r²SCAN+rVV10 run on AlN(101̄0) surface with each top-layer Al capped by one NH₂ and each top-layer N by one H, band of the bend of NH bonded to Al and Hf (mixed with the Al-N stretch of NH2 bonded to Al; the higher in wavenumber of 2 such; one mode per cell) at the reacting site after the step N-H* + N-Hf(NH2)3* → (N)2Hf(NH2)2* + NH3 (earlier: HfCl4 binds at N-H and loses Cl as HCl, then NH3 replaces the grafted group's Cl with NH2, releasing HCl (three times)), 0.9 nm² cell (remark: the product may have lower forms) finished: portion of the band attributable to the stated motion = 27 %
r²SCAN+rVV10 run on α-cristobalite SiO2(101) with 2.4 OSiMe3 and 2.4 OH per nm², band of the rock of CH3 bonded to Si (mixed with the antisymmetric Si-C stretch of CH3 bonded to Si; the 3rd highest in wavenumber of 3 such; one mode per cell) at the reacting site after the step O-H* + HfCl4 → O-HfCl3* + HCl, 1.6 nm² cell (remark: one of several forms of this termination; the product may have lower forms) finished: portion of the band attributable to the stated motion = 61 %
r²SCAN+rVV10 run on OH/H-terminated Ge(100)-(2×1) (one of each per dimer, all OH on the same side of the dimer row), band of the Si-O stretch of O bonded to Ge and Si (mixed with the Ge-O stretch of O bonded to Ge and Si; one mode per cell) at the reacting site after the step O-H* + SiMe3(NMe2) → O-SiMe3* + HNMe2, 1.3 nm² cell (remark: the product may have lower forms) finished: portion of the band attributable to the stated motion = 65 %
r²SCAN+rVV10 run on Si(110) slab with H atoms on the remaining surface sites, band of the rock of GeH3 bonded to Si (mixed with the motion of the slab's own bonds; 4 modes per cell) at the reacting site after the step Ge2H6(g) → GeH3* + GeH3* (at two top atoms that face each other across a trough (bare Si and bare Si)), 1.3 nm² cell (remark: the product may have lower forms; less sure, as it couples to atoms that were held) finished: portion of the band attributable to the stated motion = 80 %
r²SCAN+rVV10 run on amorphous InGaZnO₄ surface carrying 6.9 × 10¹⁴ OH/cm², band of the rock of SiH2 bonded to two O (mixed with the skeletal bend at SiH2 bonded to two O; one mode per cell) at the reacting site after the step O-SiH3* + H2O → O-SiH2(OH)* + H2 (earlier: SiH3(NiPr2) binds at O-H and loses NiPr2 as HNiPr2), 1.2 nm² cell (remark: one small patch, and a learned potential made the glass; the product may have lower forms) finished: portion of the band attributable to the stated motion = 55 %
r²SCAN+rVV10 run on bare β-Ga2O3(010), band of the rock of CH3 bonded to N (the 3rd highest in wavenumber of 3 such; 2 modes per cell) at the reacting site after the step SiMe3(NMe2) → SiMe3* + NMe2*, 1.4 nm² cell (remark: the product may have lower forms) finished: portion of the band attributable to the stated motion = 76 %
r²SCAN+rVV10 run on hydroxylated monoclinic HfO2(001), with 7.6 bridging OH per nm², band of the bend of OH bonded to three Hf (mixed with the bend of OH bonded to two Hf; the lower in wavenumber of 2 such; one mode per cell) at the reacting site before the step O-H* + O-HfCl3* → (O)2HfCl2* + HCl (earlier: HfCl4 binds at O-H and loses Cl as HCl; one surface proton had also moved), 1.1 nm² cell (remark: less sure, as it couples to atoms that were held) finished: portion of the band attributable to the stated motion = 40 %
r²SCAN+rVV10 run on hydroxylated (0001) surface of α-Al₂O₃ at a bridging OH coverage of 15.3 nm⁻², band of the Al-O stretch of OH bonded to two Al and Hf (the higher in wavenumber of 2 such; one mode per cell) at the reacting site after the step O-H* + O-HfCl3* → (O)2HfCl2* + HCl (earlier: HfCl4 binds at O-H and loses Cl as HCl), 1.4 nm² cell (remark: the product may have lower forms; less sure, as it couples to atoms that were held) finished: portion of the band attributable to the stated motion = 55 %
r²SCAN+rVV10 run on clean Ta(110), band of the bend of CH bonded to two C and Ta (the lower in wavenumber of 2 such; one mode per cell) at the reacting site after the step RuCp2 → Ru(C5H5)* + C5H5*, 1.2 nm² cell (remark: the product may have lower forms) finished: portion of the band attributable to the stated motion = 78 %
r²SCAN+rVV10 run on (0001) face of beta-Si₃N₄ carrying 6.0 NH₂ sites and 6.0 NH sites per nm², band of the wag of NH2 bonded to Hf (mixed with the torsion of NH2 bonded to Hf; the higher in wavenumber of 2 such; one mode per cell) at the reacting site after the step N-Hf(NH2)(NMe2)2* + NH3 → N-Hf(NH2)2(NMe2)* + HNMe2 (earlier: Hf(NMe2)4 binds at N-H and loses NMe2 as HNMe2, then NH3 replaces the grafted group's NMe2 with NH2, releasing HNMe2), 1.5 nm² cell (remark: the product may have lower forms) finished: portion of the band attributable to the stated motion = 51 %